{"formula": "chemisorbed oxygen on Os(0001) with +2% lattice strain", "xc": "PET-MAD (a learned potential)", "adsorption energy of oxygen at a coverage of 1/4 ML [eV]": -3.68, "differential O adsorption energy from 1/4 to 1/2 ML [eV]": -3.22, "incremental adsorption energy of O from 1/2 to 1 ML coverage [eV]": -2.62, "surface-normal vibrational wavenumber of O at 1/4 ML [cm^-1]": 502}
{"formula": "oxygen on a monolayer of Re on Re on Al(111)", "xc": "the mean of r²SCAN and BEEF-vdW", "adsorption energy of oxygen at a coverage of 1/4 ML [eV]": -3.64, "differential O adsorption energy from 1/4 to 1/2 ML [eV]": -3.64, "incremental adsorption energy of O from 1/2 to 1 ML coverage [eV]": -3.12, "ΔWF at 1/4 ML coverage [eV]": -0.06, "energy change ΔE for reversing the order of the top two layers beneath an oxygen adlayer [eV atom⁻¹]": 0.00}
{"formula": "oxygen on Mo(110), after 1000 L of O2 at 250 K", "xc": "the mean of r²SCAN and BEEF-vdW", "incremental adsorption energy per atom for the last O atoms [eV]": -3.22, "average E_ads of O [eV]": -3.78}
{"formula": "O-covered Al–V–Al(111) surface", "xc": "r²SCAN (our DFT code)", "adsorption energy of oxygen at a coverage of 1/4 ML [eV]": -4.27, "ΔWF at 1/4 ML coverage [eV]": -0.19, "surface-normal vibrational wavenumber of O at 1/4 ML [cm^-1]": 342}
{"formula": "As replacing Si at site 5, coordinated by 8 Ti and 1 Ge, in the amorphous layer of an a-Ti0.62(Si,Ge)0.38/Si0.5Ge0.5 contact (sample 1)", "xc": "DFT (r2SCAN)", "dopant-induced volume change ΔV [Å³]": 1.26, "residual energy E_res after removing the dopant [eV]": 0.00014, "absolute residual volume change after dopant removal [Å³]": 0.090}
{"formula": "substitutional S on Si site 2 (2 Ti and 3 Si neighbors) in layer 1 of the a-Ti0.50Si0.50/Si interface (sample 13)", "xc": "HSE06 + spin-orbit coupling", "E_seg relative to the bulk [eV]": -1.61, "electron SBH shift [eV]": -0.186}
{"formula": "chemisorbed oxygen on Fe(110) with +8% lattice strain", "xc": "the mean of r²SCAN and BEEF-vdW", "adsorption energy of oxygen at a coverage of 1/4 ML [eV]": -3.55, "differential O adsorption energy from 1/4 to 1/2 ML [eV]": -2.60, "incremental adsorption energy of O from 1/2 to 1 ML coverage [eV]": -1.61, "ΔWF at 1/4 ML coverage [eV]": 0.60, "surface-normal vibrational wavenumber of O at 1/4 ML [cm^-1]": 445, "energy change ΔE for reversing the order of the top two layers beneath an oxygen adlayer [eV atom⁻¹]": 0.00}
{"formula": "a-Ti0.50Si0.50/Si interface model 23 with B_Si in plane 4 (site 1, 4 Si in the first shell)", "xc": "HSE06 + spin-orbit coupling", "E_seg relative to the bulk [eV]": -0.691, "electron SBH shift [eV]": 0.744}
{"formula": "single molecule of H2(HO)Si-OH", "xc": "ωB97M-V (PySCF)", "silicon–oxygen bond energy [eV]": 5.632, "ΔE for the reaction with one F atom [eV]": -1.175}
{"formula": "Ga for Ge in plane 1 (site 4, with 5 Ti, 1 Ge and 1 Si as neighbours) at a contact of amorphous Ti0.62(Si,Ge)0.38 on Si0.5Ge0.5, sample 4", "xc": "PET-MAD (a learned potential, unrelaxed)", "E_seg relative to the bulk [eV]": 0.145}
{"formula": "B_Ge at the a-Ti0.50(Si,Ge)0.50/Si0.5Ge0.5 interface (wide sample 6, plane 1, site 6, neighbors: 1 Ti, 1 Ge, 2 Si)", "xc": "a tunnelling model on r²SCAN (VASP, relaxed)", "log₁₀[ρ_c/(Ω cm²)]": -9.17}
{"formula": "Si migration along the Si⁰–Sn–O pathway (Sn substituted for Si³⁺) at the Si(110)/SiO2 interface (model D, entry 7, Si–Si distance 2.23 Å, Si–O–Si angle 127°)", "xc": "r²SCAN (CP2K, on a learned potential's structure)", "energy after the jump minus energy before [eV]": 1.89, "activation barrier E_a for the diffusion jump [eV]": 2.46}